1. CaY5 (Cm): r2SCAN elastic constant C11 64.3 GPa, elastic constant C12 18.6 GPa, elastic constant C13 18.1 GPa, elastic constant C22 74.9 GPa, elastic constant C23 23.2 GPa, elastic constant C33 71.3 GPa
2. RhSn4S8 (R-3m): r2SCAN elastic constant C11 111 GPa, elastic constant C12 34.2 GPa, elastic constant C13 31.5 GPa, elastic constant C33 94.4 GPa, elastic constant C44 33.2 GPa, elastic constant C14 -0.7 GPa
3. Bi4Te5S (Cm): r2SCAN+rVV10 elastic constant C11 31.6 GPa, elastic constant C12 15.6 GPa, elastic constant C13 19.7 GPa, elastic constant C22 72.3 GPa, elastic constant C23 22.4 GPa, elastic constant C33 65.0 GPa
4. MnBO3 (P-1): r2SCAN+U elastic constant C24 -37.2 GPa, elastic constant C25 -5.5 GPa, elastic constant C26 -3.4 GPa, elastic constant C34 -48.3 GPa, elastic constant C35 -30.0 GPa, elastic constant C36 0.5 GPa
5. RbNdP4O12 (rubidium neodymium tetraphosphate) (C2/c): r2SCAN elastic constant C44 33.5 GPa, elastic constant C55 28.2 GPa, elastic constant C66 23.1 GPa, elastic constant C15 -0.2 GPa, elastic constant C25 4.3 GPa, elastic constant C35 1.2 GPa
6. RbY2CuS4 (Cmcm): r2SCAN elastic constant C11 121 GPa, elastic constant C12 36.6 GPa, elastic constant C13 26.3 GPa, elastic constant C22 89.1 GPa, elastic constant C23 40.1 GPa, elastic constant C33 109 GPa
7. Bi2CuFeO6 (R3): r2SCAN+U elastic constant C15 1.6 GPa
8. spinel Li2NiGe3O8: r2SCAN+U elastic constant C11 226 GPa, elastic constant C12 109 GPa, elastic constant C44 113 GPa
9. CaBiO2F (P21/m): r2SCAN elastic constant C46 -16.5 GPa
10. Cs2S2O6 (cesium dithionate) (P63mc): r2SCAN elastic constant C11 33.0 GPa, elastic constant C12 16.6 GPa, elastic constant C13 8.1 GPa, elastic constant C33 15.4 GPa, elastic constant C44 9.0 GPa
11. LaBiO2Te (I4mm): r2SCAN elastic constant C11 151 GPa, elastic constant C12 45.7 GPa, elastic constant C13 41.3 GPa, elastic constant C33 97.9 GPa, elastic constant C44 2.3 GPa, elastic constant C66 50.9 GPa
12. Ti2IrZn (P4/mmm): r2SCAN elastic constant C11 301 GPa, elastic constant C12 64.2 GPa, elastic constant C13 172 GPa, elastic constant C33 206 GPa, elastic constant C44 98.1 GPa, elastic constant C66 30.7 GPa
13. BaCuF5 (C2/m): r2SCAN elastic constant C44 55.8 GPa, elastic constant C55 28.5 GPa, elastic constant C66 23.0 GPa, elastic constant C15 13.9 GPa, elastic constant C25 -8.7 GPa, elastic constant C35 -15.0 GPa
14. LaAgO3 (Pbcm): r2SCAN elastic constant C44 53.9 GPa, elastic constant C55 37.3 GPa, elastic constant C66 50.3 GPa
15. Hf3ZrGe2 (Fmm2): r2SCAN elastic constant C11 266 GPa, elastic constant C12 74.1 GPa, elastic constant C13 74.4 GPa, elastic constant C22 259 GPa, elastic constant C23 84.5 GPa, elastic constant C33 249 GPa
16. C3H7O2N (P-1): r2SCAN+rVV10 elastic constant C44 7.8 GPa, elastic constant C55 2.6 GPa, elastic constant C66 4.2 GPa, elastic constant C14 -3.0 GPa, elastic constant C15 -0.7 GPa, elastic constant C16 2.6 GPa
17. InAlF6 (C2/m): r2SCAN+rVV10 elastic constant C11 222 GPa, elastic constant C12 8.4 GPa, elastic constant C13 125 GPa, elastic constant C22 50.8 GPa, elastic constant C23 5.8 GPa, elastic constant C33 189 GPa
18. Y2RuB6 (Pbam): r2SCAN elastic constant C44 185 GPa, elastic constant C55 191 GPa, elastic constant C66 210 GPa
19. Hf2Nb2Pd (I4/mmm): r2SCAN elastic constant C11 236 GPa, elastic constant C12 116 GPa, elastic constant C13 115 GPa, elastic constant C33 229 GPa, elastic constant C44 55.2 GPa, elastic constant C66 58.9 GPa
20. BaSiSe3 (C2/m): r2SCAN+rVV10 elastic constant C44 15.7 GPa, elastic constant C55 16.6 GPa, elastic constant C66 14.3 GPa, elastic constant C15 6.2 GPa, elastic constant C25 -2.4 GPa, elastic constant C35 7.1 GPa
21. TiCuAu4 (Pmmm): r2SCAN elastic constant C11 171 GPa, elastic constant C12 142 GPa, elastic constant C13 133 GPa, elastic constant C22 170 GPa, elastic constant C23 150 GPa, elastic constant C33 186 GPa
22. La2PdAs2 (P63/mmc): r2SCAN+rVV10 elastic constant C11 154 GPa, elastic constant C12 75.4 GPa, elastic constant C13 56.6 GPa, elastic constant C33 124 GPa, elastic constant C44 48.3 GPa
23. Fe2CoB2 (Immm): r2SCAN elastic constant C11 341 GPa, elastic constant C12 211 GPa, elastic constant C13 179 GPa, elastic constant C22 442 GPa, elastic constant C23 105 GPa, elastic constant C33 407 GPa
24. C4H16Fe3N4Se4 (C2/c): r2SCAN+rVV10 elastic constant C44 14.3 GPa, elastic constant C55 13.5 GPa, elastic constant C66 12.0 GPa, elastic constant C15 -2.2 GPa, elastic constant C25 0.3 GPa, elastic constant C35 0.8 GPa